## Ge₄S₂SeTe (Pm), (001) in-plane biaxial strain of -1%
rev-vdW-DF2 results
mean biaxial stress (tension positive): -1.049 GPa

## ReMoO₆ (Cmmm), +1.5% equibiaxial strain in (100), other strain components zero
PBE results
mean biaxial stress (tension positive): 6.559 GPa

## α-Si3N4 (P31c), +3% biaxial strain in the (0001) plane, other dimensions held
PBE results
mean biaxial stress (tension positive): 14.54 GPa

## CoCuAl2 (Cmme), +1.5% biaxial strain in the (001) plane
PBE results
remark: doubtful
mean biaxial stress (tension positive): 4.877 GPa

## K₂SbNbO₆ (Pmm2), -3% equibiaxial strain in (100), other strain components zero
PBEsol results
mean biaxial stress (tension positive): -15.35 GPa

## nevskite (BiSe) (P-3m1), -3% biaxial strain in the (0001) plane
PBE+D3(BJ) results
mean biaxial stress (tension positive): -2.344 GPa

## YGaN2 (P3m1), +2.4% biaxial strain in the (0001) plane, other dimensions held
PBE results
mean biaxial stress (tension positive): 5.568 GPa

## half-Heusler TiCoSb, (111) in-plane biaxial strain of -2%
revPBE results
remark: doubtful
mean biaxial stress (tension positive): -4.997 GPa

## WMoSi₄ (P2), +3% equibiaxial strain in (001), other strain components zero
PBEsol results
mean biaxial stress (tension positive): 13.28 GPa

## Sr₂ZrTiO₆ (I4/m), +3% equibiaxial strain in (110), other strain components zero
PBE results
mean biaxial stress (tension positive): 10.00 GPa

## sylvanite (AuAgTe₄), (100) in-plane biaxial strain of -4.5%
r²SCAN results
mean biaxial stress (tension positive): -3.353 GPa

## K₂PtC₂ (P3̄m1), (112̄0) in-plane biaxial strain of +1.5%
PBEsol results
mean biaxial stress (tension positive): 2.792 GPa

## ZnCdO₂ (Cm), (010) in-plane biaxial strain of +2%
PBE results
mean biaxial stress (tension positive): 2.886 GPa

## Co₃Pt₂Ni₃ (P4̄m2), (001) in-plane biaxial strain of +1.6%
LDA results
remark: doubtful
mean biaxial stress (tension positive): 4.330 GPa

## Sr3ZrHf2O9 (P4/mmm), +3% biaxial strain in the (001) plane, other dimensions held
PBEsol results
mean biaxial stress (tension positive): 10.82 GPa

## BaPbHf₂O₆ (P4/mmm), (001) in-plane biaxial strain of -4.5%
PBEsol results
mean biaxial stress (tension positive): -23.10 GPa

## Sn₄SeTe₃ (P4/mmm), (001) in-plane biaxial strain of -3%
r²SCAN results
mean biaxial stress (tension positive): -4.793 GPa

## SnGeO4 (Pmn21), -2.4% biaxial strain in the (001) plane
PBE results
mean biaxial stress (tension positive): -7.026 GPa

## Ba₂Pd₄PAs₃ (P4mm), (110) in-plane biaxial strain of +1%
PBE results
mean biaxial stress (tension positive): 0.574 GPa

## MgZnCd2O4 (Cmc21), -3.6% biaxial strain in the (010) plane, other dimensions held
r²SCAN results
mean biaxial stress (tension positive): -10.28 GPa

## beta-Ge3N4 (P63/m), -1% biaxial strain in the (0001) plane
PBE results
mean biaxial stress (tension positive): -3.995 GPa

## hcp Cd, (0001) in-plane biaxial strain of -4.5%
PBEsol results
mean biaxial stress (tension positive): -11.24 GPa

## monoclinic HfO2 (P21/c), -1.5% biaxial strain in the (010) plane
PBE results
mean biaxial stress (tension positive): -4.029 GPa

## Sc₈AlInN₁₀ (P2/m), (001) in-plane biaxial strain of +3%
LDA results
mean biaxial stress (tension positive): 13.88 GPa